Calculated properties

Task: estimate the RPBE on rescaled rev-vdW-DF2 geometries result for subsurface interstitial F under the N-terminated ε-TaN(10-11) surface (the most weakly bound atom of an adsorbed layer of 4.8 F atoms/nm² (4 per cell), with the others left on the surface, most stable site 2.15 to 4.3 Å deep) (remark: the same calculation in rev-vdW-DF2 missed its lab check on pure metals).
Answer: energy referenced to fluorine adsorbed on the surface 3.52 eV